compound	space group	method	remark	result
D023 MgAg3	I4/mmm	r2SCAN, from the optical spectrum	-	Drude plasma frequency 7.51 eV
Ba3SrSn3Si	Amm2	r2SCAN, harmonic	-	r2SCAN wavenumber of the lowest Γ-point optical phonon (negative when imaginary) 64 1/cm; ω_max(Γ) (r2SCAN, no LO-TO splitting) 251 1/cm; lowest phonon frequency at cell-doubling wave vectors from r2SCAN (negative values denote imaginary modes) 31 1/cm; largest-magnitude imaginary frequency in the r2SCAN phonon spectrum (shown as negative, 0 if none) 0 1/cm; highest lattice vibrational frequency from the r2SCAN meta-GGA 252 1/cm; mean phonon wavenumber at the r²SCAN level 100 1/cm
Ba2PdH4	I4/mmm	r²SCAN	-	cell volume per atom 16.5 A^3/atom
Sb2O2(CO3)	C222_1	r2SCAN+rVV10	-	net magnetic moment μ 0.00 μ_B/atom
SrCuBiTe	P4/nmm	PBE	-	cell volume per atom 28.2 A^3/atom
Rb2Zr5Se6S2	P-3m1	r²SCAN	-	calculated band gap 0.00 eV
Nb2MoSnH2	P4_2/mmc	r²SCAN	-	density ρ 8.64 g/cm3; signed distance to the hull of all other phases (positive above) 92 meV/atom; atomisation energy per atom 4.53 eV per atom; DOS at the Fermi level 0.40 per eV per atom
BaZr2SnO6	R3m	r2SCAN+rVV10	-	E_f -3.17 eV per atom
BaGe2H	P4/nmm	r2SCAN+rVV10	-	net magnetic moment μ 0.00 μ_B/atom
TiGeO3	R-3	r2SCAN with independent particles and HSE06's gap, where absorption reaches 1 per μm	by direct transitions alone, 0.49 eV above the indirect gap	absorption onset (α = 1 μm⁻¹) 2.56 eV
IrTeI	P2_1/m	r2SCAN+rVV10	-	density ρ 8.68 g/cm3; atomisation energy per atom 4.07 eV per atom
Cs4Te2Se3S	P1	r2SCAN+rVV10	-	density ρ 4.64 g/cm3; atomisation energy per atom 2.97 eV per atom
NaGaOSe	P6_3/m	HSE06	-	calculated E_g (direct) 3.64 eV
PrPd2Hg4Tl3	I4/mmm	a learned potential, quasi-harmonic to first order, on a structure that the potential relaxed and DFT didn't	-	orientationally averaged coefficient of linear thermal expansion α at room temperature from a machine-learned interatomic potential 18.8 10⁻⁶/K; Grüneisen parameter γ at room temperature (MLIP) 2.26; thermal pressure coefficient αK_T at room temperature (MLIP) 3.98 MPa/K; linear thermal expansion coefficient along the a axis at room temperature from a machine-learning potential 20.8 10⁻⁶/K; linear thermal expansion coefficient along the b axis at room temperature from a machine-learned potential 20.8 10⁻⁶/K; axial thermal expansivity (1/c)(dc/dT) at room temperature from an ML potential 14.7 10⁻⁶/K
dimanganese arsenide	P4/nmm	r2SCAN+rVV10	-	E_f -0.38 eV per atom
BaCuSi	P63/mmc	r²SCAN	-	E_f -0.31 eV per atom
La4Ga3	I-43d	r²SCAN	-	E_f -0.54 eV per atom
CaHBr	P4/nmm	HSE06	-	calculated E_g (direct) 5.37 eV
SrMg2Bi2	P-3m1	r2SCAN with spin-orbit coupling	-	E_inv (r2SCAN, negative for inverted bands) 0.59 eV
Li2IrTlH6	R-3	G0W0 with spin-orbit coupling	-	calculated band gap 3.46 eV
Li3YBi2Se2S4	P-3m1	r2SCAN+D4	-	E_f -1.27 eV per atom
Th3Al3Si	Imm2	phonons alone in PBEsol, at 300 K	-	300 K mean free path of conduction electrons 5.3 nm
Zn5Ga	Cmmm	r²SCAN	-	density ρ 7.39 g/cm3; signed distance to the hull of all other phases (positive above) 48 meV/atom; atomisation energy per atom 1.64 eV per atom; DOS at the Fermi level 0.29 per eV per atom
ScInSi2Te6	R3	r²SCAN	-	net magnetic moment μ 0.00 μ_B/atom